Simulation summary

| Crystal | Symmetry | Functional | Density of states effective mass for electrons [m_e] | Electron effective density of states (Nc) at 300 K [cm^-3] | Energy difference between the first and second conduction bands [eV] | m_h* [m_e] | DOS effective mass m*_DOS (holes) [m_e] | Effective density of states for holes at T = 300 K [cm^-3] |
|---|---|---|---|---|---|---|---|---|
| orthorhombic monoammine lithium borohydride | Pnma, orthorhombic | r²SCAN+rVV10 | 0.77 | 1.7e+19 | 0.22 | 4.6 | 7.7 | 5.3e+20 |
| orthorhombic Ba3Sr3Mo2N8 | P212121, orthorhombic | r²SCAN | 2.0 | 7.3e+19 | 0.00 | 8.6 | 9.0 | 6.8e+20 |